Ti2Cd2B3 (P-3m1, #164) | r2SCAN+rVV10 | fraction of the positive contribution to thermal expansion canceled by modes with negative Grüneisen parameters at 300 K (r2SCAN) 0.00 %
KF (Fm-3m) | DFT (r2SCAN) | fraction of the positive contribution to thermal expansion canceled by modes with negative Grüneisen parameters at 300 K (r2SCAN) 5 %